According to DFT (PBEsol), La3RhZn3Ge2 in P-62m has a density of states N(E) averaged over approximately EF ± 0.4 eV of 0.426 states/eV per atom.
At the HSE06+D3(BJ) level, N substituting for S (site 2 of 3) in TaSnS3Se in P3m1 (1 in 12) shows a density of states N(E) averaged over approximately EF ± 0.4 eV of 0.214 states/eV per atom.
According to revTPSS, a substitutional Bi impurity at the Ge site in rhombohedral IrNiGe2Si2 in R-3m (1 in 8) has a density of states N(E) averaged over approximately EF ± 0.4 eV of 0.315 states/eV per atom.
At the HSE03 level, triclinic Sn2Ge5 in P1 shows a density of states N(E) averaged over approximately EF ± 0.4 eV of 0.033 states/eV per atom.